Relaxed structures from a DFT study of an O vacancy near the interface of Al2O3 on In-terminated InAs(001)

They can include metastable forms and reference structures, such as a clean host or a free molecule. Learned potentials proposed many of the starting structures, and made any amorphous part.

A periodic cell (Al62As40H2In48O103, charge +1, net moment 1 μB), relaxed in r2SCAN:
255
Lattice="12.2171 0 0 0 12.2171 0 -0.1269 -0.2775 28.9809" pbc="T T T"
In 3.309 5.483 0.019
In 2.654 0.203 0.293
In 6.299 8.803 0.543
In 11.946 9.027 0.529
In 6.164 3.007 0.634
In 8.929 6.139 0.553
In 9.261 11.854 0.651
As 1.398 4.224 1.427
As 4.445 7.344 1.647
As 4.39 1.491 1.839
As 1.447 10.606 1.77
As 10.758 1.368 1.893
As 7.419 10.639 2.002
As 7.553 4.593 2.132
As 10.615 7.412 2.075
In 0.06 5.805 3.247
In 2.991 8.983 3.202
In 2.854 3.011 3.321
In 9.161 2.931 3.369
In 9.047 9.046 3.418
In 5.877 12.169 3.441
In 5.902 6.06 3.492
In 0.016 12.078 3.453
As 1.494 7.447 4.784
As 1.486 1.43 4.94
As 7.553 1.418 4.863
As 10.707 4.418 4.888
As 4.4 4.454 4.924
As 7.512 7.55 4.947
As 4.438 10.494 4.863
As 10.621 10.559 4.905
In 9.095 5.959 6.35
In 6.009 2.93 6.395
In 12.147 8.95 6.351
In 2.979 12.057 6.417
In 9.059 12.083 6.408
In 12.137 2.892 6.469
In 2.945 6.007 6.468
In 6.011 9.068 6.461
As 4.517 1.366 7.932
As 7.557 4.454 7.9
As 10.604 7.457 7.916
As 1.426 10.519 7.89
As 10.573 1.382 7.954
As 1.429 4.44 7.975
As 4.527 7.499 7.972
As 7.543 10.584 7.978
In 2.973 2.889 9.449
In 9.071 8.99 9.441
In 3.007 9.072 9.432
In 12.11 12.036 9.421
In 9.045 2.928 9.459
In 6.043 5.936 9.49
In 12.065 5.905 9.492
In 6.034 12.113 9.527
As 1.485 7.46 10.844
As 1.405 1.366 10.959
As 7.548 1.451 11.048
As 4.522 4.356 10.995
As 7.576 7.46 11.01
As 10.602 10.525 10.953
As 4.475 10.598 11.025
As 10.556 4.371 11.075
In 0.012 8.986 12.347
In 2.934 5.919 12.394
In 2.958 -0.044 12.545
In 6.006 8.996 12.484
In 9.098 12.084 12.473
In 12.09 2.791 12.569
In 9.093 5.97 12.609
In 6.003 2.899 12.657
As 4.368 7.482 13.898
As 10.829 7.476 13.898
As 1.403 10.562 13.948
As 7.486 10.633 13.925
As 1.431 4.395 13.985
As 10.643 1.21 14.194
As 4.457 1.36 14.225
As 7.462 4.519 14.203
In 9.21 9.136 15.14
In 8.773 2.583 15.387
In 3.172 3.239 15.542
In -0.013 5.911 15.534
In 2.929 9.131 15.484
In 5.71 5.983 15.612
H 8.25 7.686 15.671
In 12.009 11.65 15.703
In 5.901 11.849 15.714
O 7.203 1.312 16.016
O 4.721 10.066 16.123
O 11.005 9.871 16.243
O 4.004 4.972 16.505
O 10.856 5.101 16.76
O 6.36 7.52 16.912
O 1.375 6.66 17.007
O 1.163 0.066 17.223
O 3.742 7.671 17.153
Al 5.135 8.732 17.211
O 8.264 9.804 17.225
O 2.391 2.586 17.383
O 8.931 2.654 17.441
Al 7.942 8.057 17.541
O 1.749 9.61 17.461
Al 3.025 6.053 17.562
O 9.738 7.716 17.617
Al 7.261 1.336 17.782
O 11.469 1.806 17.843
Al 9.787 5.94 17.772
Al 10.76 9.165 17.832
O 6.023 0.043 17.945
O 8.14 5.328 17.89
Al 0.931 1.665 17.971
Al 1.356 8.05 18.116
Al 1.857 11.129 18.356
O 8.667 0.444 18.456
Al 8.659 10.933 18.492
Al 8.215 3.756 18.601
O 5.646 9.593 18.616
Al 9.979 1.738 18.721
O 6.73 2.756 18.765
O 10.425 10.646 18.757
O 12.015 8.433 18.901
O 3.41 11.492 18.923
Al 2.939 3.118 18.993
O 2.618 4.857 18.974
Al 5.085 11.222 18.989
O 2.41 7.345 19.341
O 7.546 7.716 19.275
O 5.513 5.101 19.45
O 10.055 5.863 19.513
O 1.596 2.128 19.661
O 9.227 3.027 19.888
Al 6.407 6.479 19.856
O 8.024 10.207 19.922
O 0.782 11.516 19.853
O 4.232 2.631 20.118
Al 5.801 3.521 20.067
Al 11.189 11.492 20.105
Al 6.566 9.131 20.164
O 10.624 0.913 20.327
Al 1.969 5.716 20.423
O 0.252 6.162 20.377
O 5.288 7.781 20.37
Al 11.645 7.81 20.549
Al 3.582 7.901 20.532
O 11.563 3.372 20.58
Al 11.161 5.019 20.564
O 5.551 10.784 20.763
Al 9.104 6.581 20.868
O 9.898 8.135 20.953
Al 0.864 2.796 21.132
O 7.495 6.047 21.216
O 3.002 9.414 21.216
Al 1.559 -0.082 21.374
Al 10.12 2.368 21.378
Al 8.916 9.711 21.384
O 10.602 10.485 21.447
O 3.116 6.512 21.523
O 3.308 0.078 21.616
O 6.722 3.564 21.587
O 5.93 1.082 21.666
Al 4.23 1.638 21.66
O 1.738 4.252 21.651
O 10.171 5.518 21.921
O 7.364 8.795 21.912
Al 4.1 10.642 21.93
O 0.291 8.292 21.953
O 0.877 1.358 22.158
Al 6.592 11.712 22.202
O 8.274 11.15 22.313
O 8.808 1.667 22.39
O 0.845 10.915 22.427
Al 1.681 9.324 22.465
Al 7.096 2.15 22.612
Al 7.107 5.132 22.691
O 3.816 2.704 22.957
O 11.085 2.841 23.011
O 5.311 5.156 22.996
Al 4.105 6.434 22.958
Al 11.419 10.629 23.003
O 4.853 7.955 23.183
O 5.383 10.918 23.173
Al 1.634 4.735 23.395
Al 6.567 8.172 23.374
O 10.814 0.04 23.476
Al 8.946 0.141 23.45
O 8.498 4.361 23.516
Al 11.935 1.412 23.565
O 0.158 5.588 23.57
O 3.026 10.423 23.576
Al 10.411 5.059 23.665
O 7.158 0.564 23.784
O 1.788 8.26 23.819
Al 4.821 3.719 23.927
O 7.257 6.624 23.932
Al 0.033 7.487 23.854
O 2.949 5.691 24.101
O 6.386 2.851 24.183
O 11.486 9.335 24.162
O 10.476 6.797 24.309
Al 4.279 11.341 24.43
O 4.494 0.721 25.024
O 6.587 9.061 24.985
Al 2.633 9.238 25.049
O 8.91 11.318 24.965
O 0.633 1.094 25.13
Al 8.333 3.639 25.119
Al 6.519 1.274 25.338
O 10.055 4.218 25.353
O 4.505 4.435 25.552
Al 7.474 10.463 25.564
Al 7.255 6.398 25.718
O 0.418 7.629 25.711
Al 3.658 6.059 25.8
O 3.486 7.874 25.819
O 4.225 10.206 25.769
O 8.206 2.022 25.9
Al 1.358 2.603 25.868
Al 11.975 9.341 25.894
O 1.422 10.274 25.939
Al 10.389 6.956 26.041
Al 5.146 8.491 26.113
O 7.243 4.636 26.155
O 6.442 11.747 26.225
O 5.604 6.773 26.286
O 11.379 11.018 26.338
Al 0.67 11.89 26.345
O 8.663 7.136 26.474
Al 4.119 1.378 26.619
Al 9.69 11.187 26.569
O 5.672 2.207 26.723
O 2.778 2.37 26.731
Al 5.674 3.989 26.775
Al 10.902 4.128 26.877
O 10.666 8.52 26.873
O 0.212 3.265 26.959
O 11.421 5.809 27.041
O 8.39 10.01 26.986
O 2.404 5.725 27.058
Al 0.83 6.654 27.137
Al 5.119 10.976 27.129
Al 8.76 1.821 27.615
O 4.041 -0.031 27.738
O 9.517 0.237 27.716
O 5.526 9.367 27.688
Al 9.074 8.611 27.787
O 0.953 0.452 27.919
O 10.118 2.922 27.916
H 9.172 5.084 28.054
O 5.042 4.27 28.394
O 0.969 7.627 28.532
In 11.983 2.129 28.811
O 7.579 1.665 28.852
O 7.981 7.737 28.92
O 10.022 9.752 28.977

A periodic cell (Al62As40H2In48O103, charge +2), relaxed in r2SCAN:
255
Lattice="12.2171 0 0 0 12.2171 0 -0.1269 -0.2775 28.9809" pbc="T T T"
In 3.343 5.505 0.077
In 2.684 0.215 0.249
In 11.719 2.811 0.298
In 6.42 8.661 0.356
In 9.169 11.775 0.536
In 6.159 2.921 0.576
In 9.065 6.188 0.61
In 11.921 9.074 0.618
As 1.367 4.374 1.557
As 4.501 7.378 1.611
As 4.347 1.524 1.844
As 1.447 10.675 1.755
As 7.385 10.539 1.932
As 10.566 1.249 1.988
As 7.577 4.574 2.01
As 10.607 7.516 2.212
In 3.022 9.024 3.169
In 2.826 3.03 3.371
In 9.078 2.952 3.432
In 0.045 5.91 3.387
In 5.94 6.04 3.427
In 5.876 12.144 3.371
In 8.991 9.109 3.51
In 0.022 12.098 3.49
As 1.534 7.536 4.82
As 4.44 10.519 4.849
As 7.489 1.405 4.865
As 10.669 4.429 4.908
As 4.413 4.488 4.901
As 10.61 10.602 4.943
As 1.462 1.456 4.971
As 7.476 7.535 4.955
In 5.966 2.934 6.402
In 9.063 5.968 6.378
In 12.136 8.988 6.385
In 2.97 12.066 6.421
In 9.034 12.118 6.432
In 12.102 2.913 6.501
In 2.963 6.034 6.47
In 5.981 9.066 6.464
As 4.484 1.382 7.941
As 7.518 4.456 7.905
As 10.584 7.473 7.912
As 1.413 10.551 7.908
As 10.544 1.404 7.978
As 1.419 4.47 7.958
As 4.508 7.52 7.995
As 7.517 10.592 7.968
In 9.044 9.002 9.438
In 2.98 9.09 9.448
In 12.081 12.049 9.442
In 2.937 2.909 9.451
In 9.01 2.947 9.475
In 6.015 5.942 9.504
In 12.046 5.921 9.486
In 6.008 12.12 9.522
As 1.452 7.476 10.843
As 1.37 1.391 10.959
As 7.521 1.454 11.045
As 4.473 4.379 11.001
As 7.55 7.473 11.005
As 10.583 10.512 10.958
As 4.45 10.616 11.024
As 10.533 4.393 11.066
In 2.879 5.939 12.409
In -0.017 8.971 12.375
In 2.918 -0.032 12.532
In 5.973 9.002 12.478
In 9.065 12.068 12.459
In 12.055 2.814 12.57
In 5.964 2.909 12.633
In 9.072 5.99 12.599
As 4.32 7.512 13.893
As 10.797 7.463 13.936
As 1.383 10.565 13.949
As 7.46 10.62 13.922
As 1.352 4.44 14.004
As 10.617 1.197 14.164
As 4.422 1.371 14.192
As 7.43 4.537 14.166
In 9.197 9.157 15.159
In 8.709 2.553 15.295
In 3.157 3.279 15.468
In 2.895 9.148 15.516
In 12.144 5.923 15.63
In 5.707 6.03 15.572
H 8.303 7.673 15.725
In 11.986 11.649 15.694
In 5.853 11.85 15.682
O 7.145 1.315 15.945
O 4.682 10.092 16.139
O 11.003 9.869 16.259
O 3.993 5.007 16.438
O 6.348 7.574 16.857
O 1.38 6.75 16.994
O 10.998 5.171 17.078
O 1.146 0.086 17.204
O 3.733 7.707 17.195
Al 5.128 8.768 17.228
O 8.239 9.821 17.22
O 2.362 2.648 17.307
O 8.847 2.666 17.354
Al 3.02 6.082 17.488
Al 7.936 8.063 17.525
O 1.733 9.662 17.502
Al 7.224 1.358 17.713
O 11.426 1.845 17.725
O 9.738 7.753 17.698
Al 0.892 1.712 17.848
O 5.978 0.081 17.889
O 8.164 5.383 17.913
Al 10.769 9.183 17.859
Al 9.803 6.001 17.951
Al 1.351 8.101 18.151
O 8.633 0.453 18.378
Al 1.845 11.19 18.381
Al 8.149 3.775 18.522
Al 8.65 10.943 18.488
Al 9.939 1.755 18.612
O 5.599 9.64 18.645
O 6.652 2.783 18.695
O 10.418 10.664 18.76
Al 2.883 3.177 18.93
O 2.592 4.928 18.907
O 12.004 8.462 18.967
Al 5.068 11.288 18.976
O 3.39 11.573 18.965
O 7.49 7.779 19.238
O 5.529 5.17 19.401
O 2.362 7.419 19.408
O 1.545 2.132 19.531
O 9.988 5.93 19.709
O 9.169 3.036 19.78
Al 6.448 6.516 19.88
O 8.061 10.218 19.944
O 0.763 11.557 19.882
Al 5.73 3.569 19.994
Al 11.169 11.512 20.104
O 10.598 0.932 20.224
O 4.126 2.738 20.154
Al 6.577 9.162 20.151
Al 1.961 5.786 20.379
O 5.306 7.809 20.415
O 0.222 6.197 20.485
Al 3.603 7.945 20.549
O 11.471 3.367 20.561
Al 11.148 5.023 20.61
Al 11.663 7.864 20.63
O 5.594 10.947 20.735
Al 0.795 2.797 20.944
Al 9.176 6.513 21.197
O 9.937 8.099 21.21
O 3.088 9.51 21.193
Al 9.968 2.321 21.267
O 7.514 6.044 21.271
Al 1.514 0.008 21.392
Al 8.899 9.725 21.441
O 6.544 3.62 21.54
O 1.709 4.237 21.451
O 3.107 6.537 21.518
O 10.61 10.518 21.484
O 3.256 0.215 21.666
Al 4.139 1.794 21.732
O 5.795 1.222 21.827
O 7.361 8.776 21.903
Al 4.152 10.803 21.861
O 0.413 8.358 21.985
O 0.831 1.49 22.12
O 8.627 1.533 22.121
O 10.248 5.319 22.117
Al 6.618 11.883 22.236
O 8.244 11.127 22.383
Al 1.82 9.455 22.472
O 0.874 10.986 22.461
Al 7.091 2.335 22.699
Al 6.968 5.085 22.68
O 10.689 2.78 22.95
O 5.191 5.181 23.044
Al 3.983 6.474 23.01
Al 11.444 10.743 23.037
O 3.452 2.946 23.054
O 5.402 11.006 23.148
Al 2.021 4.088 23.21
O 4.852 7.928 23.235
Al 6.572 8.131 23.349
Al 8.98 0.202 23.393
O 10.869 0.178 23.457
O 8.043 3.888 23.488
Al 11.971 1.707 23.614
Al 10.962 4.496 23.647
O 3.051 10.45 23.562
O 2.011 8.235 23.731
O 7.223 0.653 23.819
Al 0.268 7.74 23.804
O 0.488 3.669 23.941
O 7.291 6.546 23.896
Al 4.693 3.818 24.041
O 2.767 5.52 24.04
O 5.984 2.703 24.207
O 11.333 6.373 24.175
O 11.599 9.353 24.17
Al 4.303 11.321 24.429
O 6.651 9.081 24.904
O 9.004 11.367 24.917
O 4.428 0.679 25.088
Al 2.786 9.162 25.055
O 0.599 1.088 25.174
Al 8.368 3.607 25.17
Al 6.441 1.289 25.328
O 10.088 4.159 25.29
Al 7.543 10.494 25.454
O 4.515 4.636 25.63
Al 3.326 5.957 25.747
Al 7.394 6.372 25.7
O 0.71 7.683 25.713
O 4.275 10.135 25.742
Al 10.657 6.797 25.816
O 3.66 7.72 25.768
O 8.134 2.018 25.913
Al -0.114 9.3 25.935
O 1.528 10.212 25.876
Al 5.308 8.442 26.131
O 7.283 4.615 26.167
O 8.95 6.989 26.17
O 6.477 11.736 26.167
Al 0.748 11.785 26.186
O 11.464 10.938 26.372
Al 9.764 11.175 26.515
Al 4.09 1.436 26.641
Al 1.221 2.066 26.59
O 2.83 2.563 26.633
O 6.036 6.944 26.581
O 10.825 8.357 26.745
O 5.643 2.261 26.771
Al 5.683 4.066 26.815
O 8.5 9.922 26.819
Al 10.865 4.088 26.911
O 11.59 5.702 26.893
Al 5.15 10.996 27.089
O 2.326 5.707 27.154
Al 0.836 6.692 27.207
O 0.068 3.107 27.306
O 1.245 0.517 27.597
Al 8.674 1.754 27.608
Al 9.228 8.524 27.591
O 4.093 -0.005 27.736
O 9.539 0.222 27.66
O 5.57 9.42 27.679
O 9.867 3.024 27.947
H 9.669 5.305 28.158
O 5.045 4.281 28.441
O 0.91 7.654 28.6
O 8.126 7.663 28.707
O 10.084 9.738 28.793
O 7.528 1.442 28.86

A periodic cell (Al62As40H2In48O103, charge +2), relaxed in r2SCAN:
255
Lattice="12.2171 0 0 0 12.2171 0 -0.1269 -0.2775 28.9809" pbc="T T T"
In 3.297 5.51 0.032
In 2.695 0.156 0.292
In 11.734 2.793 0.442
In 6.272 8.797 0.525
In 11.894 9.016 0.499
In 6.134 2.892 0.602
In 8.931 6.206 0.636
In 9.13 11.834 0.581
As 1.368 4.393 1.586
As 4.417 7.352 1.653
As 1.395 10.613 1.741
As 4.321 1.508 1.876
As 7.527 4.544 2.047
As 7.357 10.624 2.017
As 10.552 1.222 2.082
As 10.594 7.49 2.155
In 2.95 9.001 3.186
In 2.805 3.024 3.385
In 0.004 5.909 3.387
In 5.895 6.029 3.443
In 5.82 12.171 3.449
In 9.048 2.94 3.463
In 8.989 9.082 3.468
In 0.02 12.029 3.511
As 1.494 7.508 4.843
As 7.466 1.405 4.911
As 10.649 4.418 4.916
As 4.39 4.467 4.923
As 7.468 7.521 4.937
As 4.396 10.486 4.862
As 1.446 1.425 4.971
As 10.585 10.556 4.951
In 5.943 2.928 6.427
In 9.042 5.953 6.371
In 5.963 9.039 6.447
In 12.104 8.955 6.396
In 2.945 12.04 6.429
In 9.017 12.085 6.427
In 12.081 2.884 6.488
In 2.935 6.01 6.474
As 4.466 1.353 7.941
As 1.397 4.44 7.949
As 7.511 4.44 7.91
As 10.568 7.435 7.919
As 1.395 10.513 7.907
As 10.531 1.369 7.967
As 4.499 7.488 7.986
As 7.501 10.556 7.956
In 2.913 2.881 9.431
In 2.963 9.045 9.435
In 9.027 8.967 9.418
In 12.067 12.014 9.423
In 9.003 2.915 9.457
In 6.005 5.917 9.496
In 12.044 5.893 9.482
In 5.997 12.085 9.499
As 1.354 1.358 10.932
As 1.451 7.436 10.856
As 10.584 10.459 10.932
As 7.519 1.408 11.02
As 4.455 4.347 10.973
As 10.54 4.351 11.044
As 7.547 7.441 10.992
As 4.437 10.579 10.994
In 2.881 5.888 12.414
In -0.025 8.937 12.378
In 5.963 8.974 12.439
In 9.074 12.014 12.411
In 2.903 -0.07 12.483
In 12.054 2.775 12.549
In 5.929 2.851 12.576
In 9.098 5.961 12.556
As 10.803 7.414 13.935
As 4.338 7.48 13.876
As 1.373 10.562 13.933
As 7.46 10.581 13.876
As 1.394 4.341 13.996
As 10.616 1.141 14.114
As 7.427 4.489 14.06
As 4.427 1.283 14.153
In 8.649 2.472 15.143
In 9.152 9.09 15.118
In 2.944 9.169 15.445
In 3.19 3.157 15.478
In 5.785 5.988 15.496
In -0.032 5.845 15.575
H 8.241 7.598 15.657
In 12.001 11.66 15.702
In 5.866 11.773 15.651
O 7.085 1.28 15.894
O 4.737 10.018 16.138
O 10.96 9.885 16.174
O 4.082 4.919 16.329
O 1.464 6.649 16.903
O 6.337 7.467 16.901
O 11.058 5.081 17.019
O 8.864 2.615 17.188
O 3.726 7.645 17.2
Al 5.132 8.688 17.239
O 8.248 9.705 17.196
O 1.127 0.048 17.274
Al 3.095 5.977 17.342
O 2.457 2.548 17.366
Al 7.949 7.936 17.517
O 1.853 9.649 17.467
O 11.511 1.902 17.601
O 9.746 7.666 17.627
Al 7.254 1.278 17.651
Al 10.785 9.107 17.732
O 8.224 5.356 17.804
O 6.067 -0.031 17.898
Al 0.947 1.697 17.91
Al 9.888 5.921 17.905
Al 1.493 8.043 18.021
O 8.726 0.37 18.185
Al 9.99 1.698 18.369
Al 8.19 3.734 18.36
Al 8.689 10.864 18.419
Al 1.899 11.155 18.405
O 6.754 2.698 18.676
O 12.064 8.319 18.665
O 5.575 9.553 18.673
O 10.457 10.537 18.75
O 2.715 4.89 18.81
O 3.448 11.593 18.929
Al 2.962 3.13 18.976
Al 5.102 11.224 18.987
O 7.513 7.713 19.262
O 5.639 5.048 19.442
O 2.39 7.393 19.405
O 1.511 2.238 19.62
O 9.275 2.973 19.559
O 10.027 5.816 19.666
Al 6.44 6.46 19.904
O 8.034 10.23 19.891
O 0.832 11.556 19.932
O 10.632 0.86 20.031
Al 5.897 3.461 20.046
O 4.267 2.643 20.096
Al 11.24 11.433 20.059
Al 1.965 5.772 20.169
Al 6.588 9.116 20.159
O 0.231 6.14 20.311
O 5.285 7.721 20.438
Al 11.693 7.837 20.352
Al 3.578 7.93 20.573
Al 11.156 5.051 20.792
O 5.594 10.844 20.776
O 9.964 8.174 20.925
Al 9.978 2.217 20.966
O 11.415 3.341 20.96
Al 9.149 6.622 21.008
Al 0.857 2.857 21.145
O 3.108 9.483 21.204
O 7.521 6.105 21.287
O 1.797 4.322 21.396
O 0.446 8.67 21.42
Al 8.959 9.769 21.354
Al 1.53 0.022 21.485
O 10.597 10.608 21.495
O 6.868 3.574 21.558
O 3.063 6.468 21.589
O 3.3 0.15 21.655
O 5.984 1.167 21.683
Al 4.262 1.685 21.663
O 7.447 8.818 21.905
Al 4.141 10.717 21.953
O 10.106 5.519 22.103
O 0.815 1.487 22.245
Al 6.618 11.775 22.156
O 8.945 1.719 22.29
Al 1.674 9.423 22.323
O 8.287 11.217 22.287
O 0.874 11.028 22.565
Al 7.192 2.214 22.666
Al 7.201 5.102 22.714
Al 1.935 5.443 22.797
O 3.821 2.768 22.921
Al 4.32 6.473 22.923
O 5.41 5.128 22.982
O 0.382 5.917 23.143
O 4.958 8.019 23.13
Al 11.437 10.682 23.055
O 5.419 11.063 23.196
Al 9.019 0.183 23.427
Al 6.672 8.183 23.368
O 10.87 0.159 23.536
O 8.494 4.226 23.639
O 1.701 8.299 23.637
O 3.087 10.429 23.571
O 7.291 0.697 23.795
Al 11.962 1.599 23.782
O 11.325 3.209 23.78
Al 10.378 4.804 23.808
Al 4.796 3.742 23.949
O 3.113 5.777 24.04
O 7.311 6.61 23.952
Al 0.036 7.423 23.978
O 11.445 9.247 24.117
O 6.353 2.872 24.233
O 10.659 6.527 24.478
Al 4.286 11.392 24.461
Al 2.572 9.197 24.909
O 8.961 11.331 24.93
O 6.62 9.083 24.955
O 4.489 0.774 25.083
O 0.639 1.031 25.283
Al 8.235 3.676 25.303
Al 6.522 1.308 25.366
Al 7.511 10.484 25.517
O 4.466 4.442 25.57
O 9.835 4.402 25.705
Al 7.188 6.414 25.741
O 0.583 7.616 25.718
O 3.483 7.925 25.701
Al 3.693 6.112 25.778
O 1.392 10.158 25.84
O 4.268 10.261 25.786
Al 11.924 9.197 25.897
O 8.17 2.054 26.022
Al 5.119 8.567 26.064
Al 10.295 6.652 26.173
O 5.535 6.824 26.24
O 6.496 11.776 26.193
O 7.129 4.685 26.257
Al 0.669 11.695 26.258
O 11.367 10.861 26.379
O 8.595 7.138 26.469
Al 9.702 11.213 26.56
Al 4.118 1.416 26.691
Al 1.215 1.952 26.76
O 5.679 2.228 26.802
Al 5.579 4.003 26.833
O 2.813 2.457 26.925
O 10.69 8.291 26.903
O 8.429 10.007 26.931
Al 10.852 4.069 27.088
O 11.583 5.68 27.098
O 2.48 5.796 27.083
Al 5.183 11.009 27.131
Al 0.886 6.658 27.175
O 0.023 3.009 27.381
O 9.588 0.275 27.701
O 1.18 0.378 27.696
Al 8.71 1.799 27.72
Al 9.067 8.579 27.738
O 5.565 9.382 27.665
O 4.132 -0.01 27.798
H 9.417 5.412 28.097
O 9.864 3.067 28.203
O 4.996 4.257 28.464
O 0.981 7.635 28.574
O 7.531 1.4 28.925
O 7.966 7.759 28.916
O 9.999 9.761 28.905
